First-principles data

crystal  symmetry  theory  bare intraband plasma frequency ħω_p [eV]  lowest bulk plasmon energy [eV]  plasmonic quality factor −ε_1/ε_2 at 633 nm  opaque-surface solar absorptance α_sol [%]  T_vis of a 10 nm film [%]  spectral width of the indefinite-permittivity range [eV]
rhombohedral Y₃Rh₈Bi  R3m  DFT-r2SCAN  3.09  10.25  0.39  34  19  0.00